DFT results

Q: What does RPBE + transition-state theory with r²SCAN vibrations give for Al6Re (space group Cmcm) (stoichiometric crystal) (remark: the same calculation in r2SCAN missed its lab check on diffusion in compounds; a lower path may exist)?
A: The Ea(Df.u., ∥ b, 300 °C) for net transport of whole formula units, non-tracer is 3.98 eV, the log10[Df.u. (cm² s⁻¹)] for net mass transport, not tracer diffusion, at 100 °C, ∥ b is -51.5, the log10[Df.u. (cm² s⁻¹)] for net mass transport, not tracer diffusion, at 300 °C, ∥ b is -32.8 and the log10[Df.u. (cm² s⁻¹)] for net mass transport, not tracer diffusion, at 400 °C, ∥ b is -27.6.

Q: What does PBEsol + transition-state theory with r²SCAN vibrations give for Mo1 Si2 (space group No. 139) (Si-rich by 0.2 at.%) (remark: the same calculation in r2SCAN missed its lab check on diffusion in compounds; a lower path may exist; may not be converged with the cell's size)?
A: The Arrhenius activation energy of the c-axis mass-transport diffusion coefficient of complete formula units (not a tracer coefficient) at 300 °C is 6.43 eV, the log10 of the mass-transport (not tracer) diffusion coefficient of whole formula units in cm²/s at 100 °C along the c axis is -88.7, the log10 of the mass-transport (not tracer) diffusion coefficient of whole formula units in cm²/s at 300 °C along the c axis is -58.3 and the log10 of the mass-transport (not tracer) diffusion coefficient of whole formula units in cm²/s at 400 °C along the c axis is -49.9.